* a-SiO2 (4.1 Si-CH3/nm²), etch step (*O)3Si(CH3) + HCl(g) → (*O)3SiCl + CH4(g) (HCl replacing CH3), at the Si that starts bonded to O at 1.61, O at 1.64, O at 1.66 and C at 1.84 Å, whose 1.84 Å bond breaks, 1.45 nm² cell: r2SCAN+rVV10 (remark: one patch of a glass that a learned potential made; one site of one small amorphous model; charges from the smooth valence density) Bader charge of the reacting Si atom at the transition state 3.13 e, Bader charge of the reacting C atom at the transition state -0.62 e, Bader charge of the reacting Cl atom at the transition state -0.65 e, Bader charge of the reacting H atom at the transition state 0.20 e
* β-phase Si3N4(0001) with mixed surface termination, 6.0 NH2 plus 6.0 NH per nm², etch step (*N)SiF3 + NH3(g) → *NH + SiF3(NH2)(g) (NH3 breaking the last Si-N back bond; once the site has reacted with 2 HF), 1.50 nm² cell: r2SCAN+rVV10 (remark: the saddle covers only a later part of the step) Bader charge of the reacting Si atom at the transition state 3.32 e, Bader charge of the reacting H atom at the transition state 0.48 e